Simulation summary

* YMnSe$_3$ (yttrium manganese selenide) in Pnma, #62, (100) facet, top layer Se, then Y: DFT-r2SCAN WF 5.58 eV